According to HSE03, cubic ZrGeSi4N8 in No. 216 (remark: doubtful: it includes the strain energy of another functional's geometry) has an energy relative to the composition-weighted average of GeSi2N4 and ZrSi2N4 in their Fd-3m forms of 25.20 meV per atom.